{"compound": "TiSeF8", "space_group": "P21/c", "method": "r²SCAN+rVV10", "density [g/cm³]": 3.20, "energy above competing phases [meV/atom]": 4, "cohesive energy [eV/atom]": 4.21}
{"compound": "MnVSe₃F", "space_group": "C2/m", "method": "r²SCAN+rVV10", "density [g/cm³]": 5.30, "energy above competing phases [meV/atom]": 38, "cohesive energy [eV/atom]": 4.22, "states at Fermi level [per eV per atom]": 0.32}
{"compound": "Sn₂TaO₆", "space_group": "Cmmm", "method": "r²SCAN+rVV10", "density [g/cm³]": 7.60, "energy above competing phases [meV/atom]": 114, "cohesive energy [eV/atom]": 5.86, "states at Fermi level [per eV per atom]": 0.06}
{"compound": "TaSi", "space_group": "Pnma", "system": "without spin polarization", "method": "DFT (r2SCAN)", "density [g/cm³]": 11.38, "cohesive energy [eV/atom]": 6.74, "states at Fermi level [per eV per atom]": 0.365}